compound, symmetry, case, functional, remark, result
ordered Ga0.5Al0.5P, "P3m1, no. 156", -, TPSS, -, electron band mass 0.28 m₀
TaMo2ReS8, "Pmm2, no. 25", -, HSE06@PBE, -, calculated largest energy gap near the Fermi level 1.125 eV; calculated energy separation between the highest filled and lowest empty states 1.125 eV
CGeSi4(010) surface, "Imm2, no. 44", 5.4 Å film, PBEsol, -, DOS within ~0.2 eV of EF 0.446 states/eV per atom
VCrO2Br2, -, nanosheet, HSEsol, doubtful, net magnetization 0.83 Bohr magnetons per atom